Calculated properties

[r²SCAN] PtSi (P63/mmc): real permittivity ε′ at 633 nm = -4.5, imaginary part of the dielectric function at 633 nm = 15
[r²SCAN] orthorhombic Au3GeBi (Imma, no. 74): real permittivity ε′ at 633 nm = -8.6, imaginary part of the dielectric function at 633 nm = 23